Simulation summary

When gaseous C3F8 (name: octafluoropropane) is calculated with binary-encounter-Bethe (BEB) theory on G0W0 levels//ωB97X-D3(BJ) (remark: not checked against measurements), the electron-impact total ionization cross section (TICS) at 15 eV is 0.0339 Å², the electron-impact total ionization cross section (TICS) at 20 eV is 1.07 Å², the electron-impact total ionization cross section (TICS) at 30 eV is 4.85 Å², the electron-impact total ionization cross section (TICS) at 50 eV is 9.63 Å², the electron-impact total ionization cross section (TICS) at 70 eV is 11.9 Å² and the electron-impact total ionization cross section (TICS) at 100 eV is 13.1 Å².